According to r2SCAN, of the electrons alone, at long wavelengths, lanthanum tin sulfide (La2SnS4) [#9] has a birefringence of 0.029 and a RI of 2.903.
According to r2SCAN, of the electrons alone, Cd(SCN)2 (cadmium thiocyanate) [#12] has a birefringence of 0.433 and a RI of 1.852.
At the HSE06, of the electrons alone, at long wavelengths level, La2Cu2O2SeS [P4mm] shows a birefringence of 0.163 and a RI of 2.489.
At the r2SCAN, of the electrons alone level, CsF3 (cesium trifluoride) [#166] shows a birefringence of 0.647 and a RI of 1.669.
According to HSE06, of the electrons alone, at long wavelengths, rhombohedral Ba2BiSbO6 has a birefringence of 0.029 and a RI of 2.150.
According to r2SCAN, of the electrons alone, at long wavelengths, TlBiS2 (thallium bismuth sulfide) [#166] has a birefringence of 0.080 and a RI of 3.605.
According to r2SCAN, of the electrons alone, at long wavelengths, CuBC4N4 (copper(I) tetracyanoborate) [#215] has a birefringence of 0.000 and a RI of 1.773.
According to r2SCAN, of the electrons alone, LaBr3(ClO2)2 [#2] has a birefringence of 1.019 and a RI of 2.141.
At the r2SCAN, of the electrons alone, at long wavelengths level, potassium copper hafnium sulfide (KCuHfS3) [#63] shows a birefringence of 0.749.
According to r2SCAN, of the electrons alone, at long wavelengths, ZrO(C4O4) [#83] has a birefringence of 0.224 and a RI of 1.878.
At the r2SCAN, of the electrons alone level, Ba2SrI6 [P-62m] shows a birefringence of 0.045 and a RI of 2.051.
At the r2SCAN, of the electrons alone, at long wavelengths level, SbTeCl [#62] shows a birefringence of 0.799 and a RI of 3.003.
At the r2SCAN, of the electrons alone, at long wavelengths level, TeO2 (tellurium dioxide) [#113] shows a birefringence of 0.421 and a RI of 2.035. In the lab, TeO2 (phase not stated) shows a refractive index of 2.26 (single crystal, at 630 nm, anomalous Bragg diffraction geometry). In the lab, TeO2 (tellurite, Pbca) shows a size of the birefringence of 0.35 (single crystal, at 671 nm).
According to r2SCAN, of the electrons alone, orthorhombic barium chloride has a birefringence of 0.014 and a RI of 1.762. When it is measured, the refractive index is 1.73 (α, at 589 nm).
According to r2SCAN, of the electrons alone, Tl2SnSb2Se6 [P-3] has a birefringence of 0.349 and a RI of 3.167.
According to r2SCAN, of the electrons alone, Tl3HgBr5 [I4/mcm] has a birefringence of 0.002 and a RI of 2.298.
According to r2SCAN, of the electrons alone, Pb2BiBrCl6 [#71] has a birefringence of 0.060 and a RI of 2.368.
According to HSE06, of the electrons alone, at long wavelengths, BiTaO4 [P2/c] has a birefringence of 0.174 and a RI of 2.313.
At the r2SCAN, of the electrons alone, at long wavelengths level, rubidium nickel selenide (RbNi2Se3) [#166] shows a birefringence of 1.811 and a RI of 3.562.
According to r2SCAN, of the electrons alone, at long wavelengths, potassium gold sulfide (KAuS) [#63] has a birefringence of 0.531 and a RI of 2.132.
According to r2SCAN, of the electrons alone, Cs2TlBiCl6 [Fm-3m] has a birefringence of 0.000 and a RI of 1.909.
At the r2SCAN, of the electrons alone level, α-CsPbI3 [Pm-3m] shows a birefringence of 0.000 and a RI of 2.322. Experimentally, CsPbI3 (phase not stated) has a refractive index of 2.46 (at 435 nm).
According to HSE06, of the electrons alone, at long wavelengths, Ba3P6O6N8 [#147] has a birefringence of 0.055 and a RI of 1.856.
According to r2SCAN, of the electrons alone, at long wavelengths, PbS (lead sulfide) [#62] has a birefringence of 0.405 and a RI of 3.399. In the lab, PbS (Fm-3m) shows a refractive index of 4.1 (bulk).